We ran GGA-PBEsol on magnesium platinum oxide (Mg2Pt3O8) (R-3m) ((10-10) in-plane biaxial strain of +3%) and found that its cell volume per atom is 12.2 Å^3/atom.